Simulation summary

PBEsol ΔSCF on r2SCAN+rVV10 geometries run on dehydrated amorphous SiO2 with strained, exposed Si sites and 1.4 free OH/nm², C atom (in C5H7O2; bonded to H and 2 C) of reacted acetylacetone (enol) (split into C5H7O2 (on Si) and H (on O)), 0.69 nm⁻² coverage (remark: not checked against measurements; one small patch, and a learned potential made the glass; the surface is metastable, as it has a lower form; other products may be lower) finished: C 1s BE shift (ref. C bound to H and 2 C in Hacac vapor) = 0.73 eV
rev-vdW-DF2 run on CHNH(ads) → HCN(ads) + H(ads) on ε-TaN(10-11) (N termination) finished: TS N···H distance (bond cleavage) = 1.34 Å, magnitude of the TS imaginary frequency with the slab atoms held fixed = 1560 1/cm, q_Bader(ads) at the TS = -1.08 e, zero-point energy correction to the forward activation energy = -0.16 eV
r2SCAN run on low-density amorphous InGaZnO4 (5.53 g/cm³), O atom (bonded to 1 Ga and 3 Zn; 3.64 Å from the defect) at an O vacancy (charge 0; the missing O was bonded to 1 Ga and 2 Zn; nearest metals Zn at 1.7 Å, Ga at 1.9 Å, Zn at 2.5 Å, Zn at 3.3 Å and Ga at 3.8 Å) (remark: such values missed their lab check; a learned potential made the glass; it may ionize in a larger cell) finished: C_Q(¹⁷O) = 2.08 MHz, asymmetry ηQ of the quadrupole coupling tensor = 0.62
HSE06-D3(BJ)//r2SCAN+rVV10 with a CCSD(T) cluster correction run on Si(100)-(2×1), with one F on each dimer atom, etch step (*Si)2(*SiF)Si• + F2(g) → (*Si)2(*SiF)SiF + F(g) (the dangling bond taking F from F2), 1.18 nm² cell (remark: not checked against measurements; other bonds change too) finished: reaction energy ΔE = E(separated products) − E(separated reactants) = -4.19 eV